Calculated properties

* LiMg2GaS4 (I-42m): HSE theoretical energy gap 4.37 eV
* potassium europium chloride (KEuCl3) (R-3): r2SCAN+rVV10 theoretical energy gap 1.23 eV
* strontium tantalum fluoride (SrTaF7) (R3m): PBE0 theoretical energy gap 8.79 eV
* cesium thallium scandium fluoride (Cs2TlScF6) (Fm-3m): HSE theoretical energy gap 6.22 eV